First-principles data

PBEsol predicts that substitutional Mn on the Cr site in cubic WCr4Al (F-43m) (1 in 16) has an energy of substitution of -0.15 eV.